r2SCAN+rVV10 run on rhombohedral ZnIrCaSr (R3m, rhombohedral) finished: principal EFG component Vzz at the Sr site = -1.30 ×10²¹ V/m², EFG asymmetry parameter η at the Sr site = 0.00, magnitude of the Sr quadrupole coupling constant = 9.61 MHz, highest-frequency Sr NQR line = 1.60 MHz, principal EFG component Vzz at the Ca site = 0.25 ×10²¹ V/m², EFG asymmetry parameter η at the Ca site = 0.00
r2SCAN+rVV10 run on monoclinic Tl₃LiSb₂Se₆ (C2/m, monoclinic) finished: principal EFG component Vzz at the Li site = -0.03 ×10²¹ V/m², principal EFG component Vzz at the Sb site = 0.37 ×10²¹ V/m², EFG asymmetry parameter η at the Sb site = 1, magnitude of the Sb quadrupole coupling constant = 4.82 MHz, highest-frequency Sb NQR line = 1.28 MHz
r2SCAN+rVV10 run on hexagonal CuTlTe (P-6m2, hexagonal) finished: principal EFG component Vzz at the Te site = -4.87 ×10²¹ V/m², EFG asymmetry parameter η at the Te site = 0.00
r2SCAN+rVV10 run on monoclinic AgRb₂Cl₇ (C2/m, monoclinic) finished: principal EFG component Vzz at the Rb site = 1.82 ×10²¹ V/m², EFG asymmetry parameter η at the Rb site = 0.89, magnitude of the Rb quadrupole coupling constant = 5.89 MHz, highest-frequency Rb NQR line = 3.31 MHz, principal EFG component Vzz at the Ag site = -8.08 ×10²¹ V/m², EFG asymmetry parameter η at the Ag site = 0.02
DFT (r2SCAN) run on tetragonal Ga₂NiTi₂ (P4/mbm, tetragonal) finished: principal EFG component Vzz at the Ti site = -3.46 ×10²¹ V/m², EFG asymmetry parameter η at the Ti site = 0.04, magnitude of the Ti quadrupole coupling constant = 20.7 MHz, highest-frequency Ti NQR line = 4.43 MHz, principal EFG component Vzz at the Ni site = -3.09 ×10²¹ V/m², EFG asymmetry parameter η at the Ni site = 0.00
r2SCAN+U run on TiTaO4 (Pc) finished: principal EFG component Vzz at the Ti site = 6.29 ×10²¹ V/m², EFG asymmetry parameter η at the Ti site = 0.15, magnitude of the Ti quadrupole coupling constant = 37.6 MHz, highest-frequency Ti NQR line = 8.03 MHz, principal EFG component Vzz at the Ta site = 15.8 ×10²¹ V/m², EFG asymmetry parameter η at the Ta site = 0.45
DFT (r2SCAN) run on Ti2PdZn3 (Cmmm) finished: principal EFG component Vzz at the Pd site = 2.76 ×10²¹ V/m², EFG asymmetry parameter η at the Pd site = 0.63, magnitude of the Pd quadrupole coupling constant = 44.1 MHz, highest-frequency Pd NQR line = 12.4 MHz
r2SCAN+rVV10 run on orthorhombic BiSrSb (Cmcm, orthorhombic) finished: principal EFG component Vzz at the Sr site = 1.44 ×10²¹ V/m², EFG asymmetry parameter η at the Sr site = 0.47, magnitude of the Sr quadrupole coupling constant = 10.6 MHz, highest-frequency Sr NQR line = 1.74 MHz, principal EFG component Vzz at the Bi site = -80.7 ×10²¹ V/m², EFG asymmetry parameter η at the Bi site = 0.07
DFT (r2SCAN) run on Zr2CoGa2 (C2/m) finished: principal EFG component Vzz at the Co site = 3.93 ×10²¹ V/m², EFG asymmetry parameter η at the Co site = 0.08, magnitude of the Co quadrupole coupling constant = 39.9 MHz, highest-frequency Co NQR line = 8.55 MHz
r2SCAN+rVV10 run on SrAgBiTe3 (P21/m) finished: principal EFG component Vzz at the Ag site = 3.43 ×10²¹ V/m², EFG asymmetry parameter η at the Ag site = 0.10, principal EFG component Vzz at the Sr site = 2.23 ×10²¹ V/m², EFG asymmetry parameter η at the Sr site = 0.16, magnitude of the Sr quadrupole coupling constant = 16.4 MHz, highest-frequency Sr NQR line = 2.73 MHz
DFT (r2SCAN) run on Ti5Bi (Cmmm) finished: principal EFG component Vzz at the Bi site = 18.6 ×10²¹ V/m², EFG asymmetry parameter η at the Bi site = 0.02, magnitude of the Bi quadrupole coupling constant = 190 MHz, highest-frequency Bi NQR line = 31.6 MHz
r2SCAN+rVV10 run on Fr2PbPoSe (P21/m) finished: principal EFG component Vzz at the Pb site = -30.2 ×10²¹ V/m², EFG asymmetry parameter η at the Pb site = 0.00, principal EFG component Vzz at the Po site = -59.6 ×10²¹ V/m², EFG asymmetry parameter η at the Po site = 0.43, principal EFG component Vzz at the Se site = 23.2 ×10²¹ V/m², EFG asymmetry parameter η at the Se site = 0.12